Computed values

Q: What does r2SCAN with hybrid band edges give for amorphous La0.8P0.2O1.7 on GaN (remark: a learned potential made the glass)?
A: The valence-edge offset (hole barrier) is 0.418 eV.

Q: What does r2SCAN+rVV10 give for cubic iridium(100)/orthorhombic strontium zirconate (101), coincidence cell 2?
A: The shortest nearest-neighbour distance across the interface is 2.06 Å and the interfacial dipole is 1.84 eV.

Task: estimate the r2SCAN+rVV10 with HSE06 band edges result for the tetragonal copper gallium diselenide (103)/tetragonal copper cadmium germanium selenide (103) heterojunction.
Answer: valence band offset (CuGaSe₂ relative to Cu₂CdGeSe₄) -0.0251 eV and conduction band offset (CuGaSe₂ relative to Cu₂CdGeSe₄) 0.511 eV

Q: What does r2SCAN+rVV10 with HSE06 band edges give for the rhombohedral boron subarsenide (011̄2)/hexagonal gallium nitride (101̄0) heterojunction?
A: The valence band offset (B₆As relative to GaN) is 0.327 eV and the conduction band offset (B₆As relative to GaN) is 0.518 eV.

Task: estimate the DFT-r2SCAN result for silicon(110) with a dihafnium silicide overlayer.
Answer: energy per unit interface area 1.07 J/m^2

Task: estimate the r2SCAN+rVV10 result for orthorhombic yttrium orthoaluminate (100)/ferroelectric orthorhombic hafnium oxide (100), coincidence cell 2.
Answer: work of separation (WoS) 2.33 J/m^2, shortest nearest-neighbour distance across the interface 1.84 Å and interfacial dipole -1.10 eV

Task: estimate the r2SCAN+rVV10 result for zircon-type hafnium silicate (110)/tetragonal tellurium dioxide (101).
Answer: work of separation (WoS) 0.580 J/m^2, shortest nearest-neighbour distance across the interface 2.05 Å and interfacial dipole 0.732 eV

Task: estimate the r2SCAN+rVV10 result for hexagonal boron nitride (0001)/tetragonal KGa₃(110).
Answer: work of separation (WoS) 0.258 J/m^2, shortest nearest-neighbour distance across the interface 2.99 Å and interfacial dipole -0.0649 eV

Q: What does r2SCAN with HSE06 band edges give for cadmium selenide (0001) with a molybdenum overlayer (remark: this method failed a lab check: a barrier's change between two contacts on one III–V crystal; this method failed a lab check: a barrier's change between two nitrides or other such compounds on Si or Ge)?
A: The n-type SBH is -0.404 eV and the p-type SBH is 1.82 eV.

Task: estimate the r2SCAN+rVV10 result for rhombohedral lanthanum aluminate (011̄2)/tetragonal strontium tungstate (001).
Answer: shortest nearest-neighbour distance across the interface 2.38 Å

Task: estimate the r2SCAN+rVV10 result for cubic lead selenide (110)/tetragonal scandium vanadate (100).
Answer: work of separation (WoS) 0.653 J/m^2, shortest nearest-neighbour distance across the interface 2.40 Å and interfacial dipole -0.503 eV

Q: What does r2SCAN with HSE06 band edges give for beryllium telluride (001) with a ruthenium overlayer (remark: this method failed a lab check: a barrier's change between two contacts on one III–V crystal; this method failed a lab check: a barrier's change between two nitrides or other such compounds on Si or Ge)?
A: The n-type SBH is 2.04 eV and the p-type SBH is 0.365 eV.

Q: What does r2SCAN+rVV10 give for rutile-type ruthenium dioxide (100)/cubic trivanadium silicide (100)?
A: The work of separation (WoS) is 6.59 J/m^2, the shortest nearest-neighbour distance across the interface is 1.70 Å and the work function of RuO₂ minus that of V₃Si is 2.02 eV.

Q: What does G0W0 with spin-orbit coupling give for Be3Ga8GeSi2B2As16 (P1)?
A: The calculated VBM–CBM gap is 1.5 eV.

Task: estimate the r2SCAN+rVV10 with HSE06 band edges result for Pnma PdSi(011) on I41/amd TiO2(101) (remark: this method failed a lab check: a barrier's change between two metals on one substrate).
Answer: n-type SBH 0.0983 eV and p-type SBH 3.49 eV

Q: What does r2SCAN+rVV10 give for tetragonal titanium diantimonide (110)/hexagonal aluminum nitride (101̄0), coincidence cell 2?
A: The shortest nearest-neighbour distance across the interface is 2.01 Å and the interfacial dipole is 1.08 eV.